Calculated properties

formula & symmetry & case & functional & remark & result \\
\hline
monoclinic Pt8GaCu7 & P2/m, No. 10 & distant pair & PET-OMAD-S (machine-learned potential) & doubtful: the cell, or its vacuum, may be too small for this result & pair interaction energy E_int (negative values indicate attraction) 0.049 eV \\
rhombohedral K5AuP2 & R-3m, No. 166 & - & PET-OMat-S (machine-learned potential) & - & C44 5.49 GPa; Poisson's ratio from the Hill-averaged bulk and shear moduli 0.305; longitudinal sound speed in the polycrystalline material 3.210 km s⁻¹; transverse wave speed c_T in a polycrystalline solid 1.700 km s⁻¹; θ_D from elastic constants 180.1 K \\